Simulation summary

RPBE gives the (111) surface of cubic PrPd₃S₄ in Pm-3n a surface energy γ of 0.57 J/m2.